DFT results

crystal & symmetry & theory & crystal density [g/cm^3] & formation energy with respect to competing phases [meV atom⁻¹] & cohesion energy [eV per atom] & total density of states (TDOS) at E$_{F}$ [per eV per atom] \\
\hline
RhH$_{2}$ & Fm$\bar{3}$m & r2SCAN & 8.60 & 29 & 3.37 & 0.24 \\